Simulation summary

## pristine Cu(100), C atom (bonded to H, 2 C and Ru, and to Cu of the surface) of intact adsorbed Ru(EtCp)2, areal coverage of 0.99 per square nanometer
RPBE ΔSCF on r2SCAN+rVV10 geometries results
remark: its lab check passed, but had no case like this; partly dissociated, with a bond stretched by over 18%
binding energy of the C 1s photoemission line (zero at the Fermi level, calibrated using one measured line): 284.39 eV

## hydroxyl-terminated bixbyite In2O3(111) with 3.4 bridging OH groups per square nanometer, C atom (in C12H33HfN4; bonded to 3 H and N; C-N 1.46 Å; one of 3 alike) of reacted Hf(NEtMe)4 (turned into C12H33HfN4 (with H from the slab, on O)), areal coverage of 0.56 per square nanometer
r2SCAN ΔSCF on r2SCAN+rVV10 geometries results
remark: its lab check passed, but had no case like this; other products may be lower
C 1s binding energy (referenced to the vacuum level of the adsorbate-free surface, calibrated to one measured line): 289.97 eV

## Si(100)-2×1 surface saturated with H–Si–Si–NH2 dimers, all oriented the same way within a row, C atom (in C4F6; bonded to F and 2 C, and to Si of the surface; one of 2 alike) of reacted hexafluorobutadiene (turned into C4H4F6N2 (with H4N2 from the slab, on Si)), areal coverage of 0.85 per square nanometer
HSE06 ΔSCF on r2SCAN+rVV10 geometries results
remark: its lab check passed, but had no case like this; other products may be lower
C 1s binding energy (referenced to the vacuum level of the adsorbate-free surface, calibrated to one measured line): 291.18 eV

## pristine Mo(110), C atom (bonded to H and 2 C, and to 2 Mo of the surface; one of 2 alike) of intact adsorbed (benzene)(1,3-cyclohexadiene)ruthenium, areal coverage of 0.89 per square nanometer
r2SCAN ΔSCF on r2SCAN+rVV10 geometries results
remark: its lab check passed, but had no case like this; partly dissociated, with a bond stretched by over 18%
binding energy of the C 1s photoemission line (zero at the Fermi level, calibrated using one measured line): 284.32 eV

## clean (001) face of HfO2 in the monoclinic phase, C atom (bonded to 3 H and Si; one of 3 alike) of intact adsorbed SiMe4, areal coverage of 0.95 per square nanometer
PBEsol ΔSCF on r2SCAN+rVV10 geometries results
remark: its lab check passed, but had no case like this; the surface is metastable, as it has a lower form
C 1s binding energy (referenced to the vacuum level of the adsorbate-free surface, calibrated to one measured line): 289.68 eV

## F/a-SiO2 at 4.1 F atoms nm⁻², C atom (bonded to 3 H and Al; one of 2 alike) of intact adsorbed AlMe2Cl, areal coverage of 0.69 per square nanometer
r2SCAN ΔSCF on r2SCAN+rVV10 geometries results
remark: its lab check passed, but had no case like this; one small patch, and a learned potential made the glass; the surface is metastable, as it has a lower form; at best metastable, as a reacted form is lower
C 1s binding energy (referenced to the vacuum level of the adsorbate-free surface, calibrated to one measured line): 289.01 eV

## pristine Al(111), C atom (in C6MoO5; bonded to O and Mo; one of 5 alike) of reacted Mo(CO)6 (split into C6MoO5 (on Al) and O (on Al)), areal coverage of 0.91 per square nanometer
RPBE ΔSCF on r2SCAN+rVV10 geometries results
remark: its lab check passed, but had no case like this; other products may be lower
binding energy of the C 1s photoemission line (zero at the Fermi level, calibrated using one measured line): 285.94 eV

## uncovered, distorted (100) face of TaN in its cubic phase, C atom (bonded to H, 2 C and Pt) of intact adsorbed Pt(MeCp)Me3, areal coverage of 0.65 per square nanometer
PBEsol ΔSCF on r2SCAN+rVV10 geometries results
remark: its lab check passed, but had no case like this; the thin slab distorts; the surface is metastable, as it has a lower form; partly dissociated, with a bond stretched by over 18%; the slab is probably too thin, so it may be 0.4 eV off
binding energy of the C 1s photoemission line (zero at the Fermi level, calibrated using one measured line): 284.90 eV

## hydroxyl-covered monoclinic ZrO2(-111) with a bridging OH density of 4.5 × 10¹⁴ cm⁻², C atom (bonded to H and 2 C; one of 4 alike) of intact adsorbed benzotriazole, areal coverage of 0.75 per square nanometer
r2SCAN ΔSCF on r2SCAN+rVV10 geometries results
remark: its lab check passed, but had no case like this; at best metastable, as a reacted form is lower; a bond of the surface opens
C 1s binding energy (referenced to the vacuum level of the adsorbate-free surface, calibrated to one measured line): 290.01 eV

## clean TiN(100) surface, C atom (in C2H5Zn; bonded to 3 H and C) of the adsorbed product of the step ZnEt2 → ZnEt* + Et*, areal coverage of 0.86 per square nanometer
PBEsol ΔSCF on r2SCAN+rVV10 geometries results
remark: its lab check passed, but had no case like this; the product may have lower forms
binding energy of the C 1s photoemission line (zero at the Fermi level, calibrated using one measured line): 285.31 eV

## hydroxylated (0001) surface of wurtzite ZnO with 5.6 bridging OH groups per nm², C atom (in C3H9Sn; bonded to 3 H and Sn; one of 3 alike) of the adsorbed product of the step O-H* + SnMe4 → O-SnMe3* + CH4, areal coverage of 0.92 per square nanometer
r2SCAN ΔSCF on r2SCAN+rVV10 geometries results
remark: its lab check passed, but had no case like this; the slab has an unscreened polarization field; the slab's own field lowers the top's lines by roughly 0.2 eV against the substrate's; the product may have lower forms
C 1s binding energy (referenced to the vacuum level of the adsorbate-free surface, calibrated to one measured line): 288.29 eV

## bare Pd(111), C atom (bonded to 3 C, and to Pd of the surface) of intact adsorbed Ru(EtCp)2, coverage 0.95 per nm²
PBEsol ΔSCF on r2SCAN+rVV10 geometries results
remark: its lab check passed, but had no case like this; partly dissociated, with a bond stretched by over 18%
binding energy of the C 1s photoemission line (zero at the Fermi level, calibrated using one measured line): 284.17 eV

## bare zinc-blende ZnS(110), C atom (bonded to 3 H and N; one of 2 alike) of intact adsorbed SiMe3(NMe2), areal coverage of 0.82 per square nanometer
PBEsol ΔSCF on r2SCAN+rVV10 geometries results
remark: its lab check passed, but had no case like this
C 1s binding energy (referenced to the vacuum level of the adsorbate-free surface, calibrated to one measured line): 290.86 eV

## a-Al2O3 functionalized with OH at 7.2 groups/nm², C atom (bonded to 3 H and C) of intact adsorbed HexSH, areal coverage of 0.45 per square nanometer
HSE06 ΔSCF on r2SCAN+rVV10 geometries results
remark: its lab check passed, but had no case like this; one small patch, and a learned potential made the glass; the surface is metastable, as it has a lower form
C 1s binding energy (referenced to the vacuum level of the adsorbate-free surface, calibrated to one measured line): 289.42 eV

## clean (001)-oriented C54 TiSi2 surface, C atom (bonded to 3 H and N; C-N 1.45 Å; one of 4 alike) of intact adsorbed Sn(NMe2)4, areal coverage of 0.64 per square nanometer
PBEsol ΔSCF on r2SCAN+rVV10 geometries results
remark: its lab check passed, but had no case like this; the thin slab distorts; the surface is metastable, as it has a lower form; partly dissociated, with a bond stretched by over 18%; at best metastable, as a reacted form is lower; the hole is probably overscreened in this small cell; a charge-transfer final state, so the main line may lie higher
binding energy of the C 1s photoemission line (zero at the Fermi level, calibrated using one measured line): 285.80 eV

## bare Ge(100), with buckled dimers (p(2×2)), C atom (bonded to H and 2 C, and to Ge of the surface) of intact adsorbed pyrrole, coverage 0.78 per nm²
PBEsol ΔSCF on r2SCAN+rVV10 geometries results
C 1s binding energy (referenced to the vacuum level of the adsorbate-free surface, calibrated to one measured line): 289.82 eV